Calculated properties

PBEsol predicts that cubic NiSi₂ [#225] (-2% strain applied along the [110] axis) has a density of 4.904 g/cm³, a mean distance to the nearest neighbour of 2.323 Å, a shortest distance from Si to its first shell of neighbours of 2.323 Å, a longest distance from Si to its first shell of neighbours of 2.336 Å and a mean transverse strain of 0.702 %. Measurements on unstrained NiSi2 (cubic, Fm-3m) find a density of 4.803 g/cm³.
MACE-MPA-0 (machine-learned potential) predicts that orthorhombic LaSO [#64] has a lowest optical phonon at the zone centre (negative if imaginary) of 105.6 cm⁻¹.